DFT results

Within MACE-MPA-0 (machine-learned potential), C15 LaPt2 (space group Fd-3m) is found to have a ΔHf of -1.1 eV/atom.
CTiV (space group P3m1, trigonal) (1/1 SL) was studied in HSE06 (remark: doubtful: it includes the strain energy of another functional's geometry), where its ΔHf equals -0.7 eV/atom.
Within mBEEF, MoNbSi2 (space group P3m1, trigonal) (remark: doubtful: it includes the strain energy of another functional's geometry) is found to have a ΔHf of -0.2 eV/atom.
Hf2TaCN2 (space group I4mm) was studied in PBEsol, where its ΔHf equals -1.4 eV/atom.